DFT results

Calculations on the reaction Hf(HCOO)3* + F* + HCOOH(g) → Hf(HCOO)4* + HF(g) at a top Hf atom (originally bonded to 6 F; already out on the surface, 6.3 Å from its lattice site) on fluorinated (1̄11) surface of monoclinic HfO₂ with 18.3 F atoms per nm² (on a reconstructed surface, cell area 1.31 nm²) with ωB97M-V//r²SCAN+rVV10 (remark: not checked against measurements; includes a rearrangement of the surface; the last uptake includes an O atom's return to its site; the surface has many rebuilt forms, and lower ones may exist; the surface is metastable, as it has a lower form) yield a reaction energy of the ligand's uptake of -0.32 eV.